* α-cristobalite SiO2(101) with 4.9 single silanols per nm², band of the O-H stretch of OH bonded to Si (one mode per cell) at the reacting site before the step O-SiMe3* + SiH(NMe2)3 → O-SiH(NMe2)2* + SiMe3(NMe2) (earlier: SiMe3(NMe2) binds at O-H and loses NMe2 as HNMe2), 1.6 nm² cell: r²SCAN+rVV10 mean length of the stretching bonds 0.963 Å, Cartesian force constant between the bond's two atoms (along the bond) 48.9 eV/Å²